r²SCAN predicts that Ti₅Mn₇ in P3̄m1, trigonal has a magnetic moment of 0.6 μB/atom. r²SCAN predicts that the (20-21) surface of MnGe in P63/mmc has a work function Φ of 4.4 eV. AFQMC on cohesion (against r2SCAN) gives cubic MgO₂ a cohesive energy correction ΔE_coh from AFQMC of -0.05 eV/atom. r²SCAN predicts that Hf₂Ta₂Al₃ (101̄3) in P6/mmm, hexagonal has a work function Φ of 4.1 eV. r2SCAN+rVV10 gives Ba4P2O in I4/mmm a magnetic moment of 0.0 μB/atom. r2SCAN+U predicts that MgTi₂O₄ in I4₁/a, tetragonal has a bulk modulus B of 163 GPa. r²SCAN gives OsSbTe in P2₁/c, monoclinic a magnetic moment of 0.0 μB/atom. AFQMC on the volume (with the RPA's size correction and r2SCAN's curve) gives SrYScTe₄ in P2/m, monoclinic an AFQMC bulk modulus of 35.1 GPa and an equilibrium volume V0 from auxiliary-field QMC of 34.12 Å³/atom. Measurements on K2Fe4O7 (P-31m) find an optical gap of 1.44 eV (hexagonal, powder, from absorption edge wavelength, diffuse reflectance). PBEsol+U+V (U and V by linear response) predicts that K2Fe4O7 in P-31m (element: Fe) has a PBEsol+U+V band gap of 2.86 eV. r2SCAN+U gives CrMoF6 in R-3 a bulk modulus B of 32 GPa. r²SCAN gives KH₂PO₃S in Cm, monoclinic a calculated VBM–CBM gap of 5.3 eV. r2SCANh gives rhombohedral BiAlO₃ a calculated VBM–CBM gap of 4.2 eV. r²SCAN gives HgIn₂Te₂ in P2₁/m, monoclinic a ρ of 7.35 g cm⁻³, a signed distance to the hull of all other phases (positive above) of 108 meV atom⁻¹, a cohesive energy (E_coh) of 2.24 eV/atom and a total density of states (TDOS) at EF of 0.35 per eV per atom. r²SCAN predicts that ZrIr (131) in Cmcm, orthorhombic has a work function Φ of 4.1 eV. r²SCAN predicts that Sc₄MgGa₃ in R3̄m, rhombohedral has a ρ of 4.41 g cm⁻³, a signed distance to the hull of all other phases (positive above) of 48 meV atom⁻¹, a cohesive energy (E_coh) of 3.82 eV/atom and a total density of states (TDOS) at EF of 0.52 per eV per atom. r²SCAN gives ZnMo₂O₄ in Ima2, orthorhombic a magnetic moment of 0.0 μB/atom. As measured, CaAl2O4 (P21/c) has a formation enthalpy of -2321.3 kJ/mol, or -3.4369 eV/atom (298 K). the RPA on formation and cohesion (on r2SCAN's orbitals) gives CaAl₂O₄ in C2, monoclinic a formation energy in the random phase approximation of -3.36 eV/atom and an E_coh (RPA) of 5.90 eV/atom. r²SCAN gives the (112) surface of Fe3Ir8 in C2/m a work function Φ of 5.0 eV. HSE gives SrLa₂Y₂O₇ in Cmc2₁, orthorhombic a modulus of elasticity (HSE06) of 142 GPa, a shear modulus calculated with the HSE06 hybrid functional of 54 GPa and a B0 of 122.4 GPa. r2SCAN+rVV10 gives pyrite-type PdAs₂ (110) a work function Φ of 4.8 eV. r²SCAN predicts that the (130) surface of Sr2AuIn5 in Cmcm has a surface energy per unit area of 0.6 J/m^2. r2SCAN+U gives Ca2Fe7O11 in C2/m a ρ of 5.03 g cm⁻³ and a signed distance to the hull of all other phases (positive above) of 13 meV atom⁻¹. r²SCAN gives Cu₆CdO₈ in Fm3̄m, cubic (remark: the magnetic order is undecided) a largest local moment of 0.45 Bohr magnetons, a Js of 0.11 T, a magnitude of the spin polarization at the Fermi level of 28 % and an energy of the lowest non-ferromagnetic order relative to the ferromagnetic state of -8 meV per magnetic atom. r²SCAN predicts that the (20-3) surface of Ho3Fe2Ge4 in C2/m has a work function Φ of 3.7 eV. r²SCAN gives TmFe4B in P6/mmm a ρ of 8.70 g cm⁻³, a signed distance to the hull of all other phases (positive above) of 21 meV atom⁻¹ and a total density of states (TDOS) at EF of 0.37 per eV per atom. diffusion Monte Carlo on cohesion (with LDA's fixed nodes, against r2SCAN) predicts that K₄Na₂TeO₆ in P2₁/c, monoclinic has a change in cohesive energy on going from DFT to diffusion QMC of -0.09 eV/atom. r2SCAN+U gives TaVO₄ in I4₁md, tetragonal a magnetic moment of 0.3 μB/atom. r²SCAN gives CdBe₂Se₃ in Fdd2, orthorhombic a ρ of 4.96 g cm⁻³, a signed distance to the hull of all other phases (positive above) of 51 meV atom⁻¹ and a cohesive energy (E_coh) of 3.54 eV/atom. r2SCAN+rVV10 predicts that alpha-NaAlH₄ has an energy required to liberate one H₂ molecule of 0.31 eV per molecule. r²SCAN gives Sr₂AuN (001) in Cmcm, orthorhombic a surface energy per unit area of 0.5 J/m^2. r2SCAN+U predicts that NaGdTi₂O₆ in Pmn2₁, orthorhombic (remark: the magnetic order is undecided) has a magnetic moment of 0.7 μB/atom. derived from the RPA on the volume (on r2SCAN's orbitals) predicts that Fe₃Al₂Si₃ in P1̄, triclinic has a density calculated in the random-phase approximation of 5.121 g cm⁻³.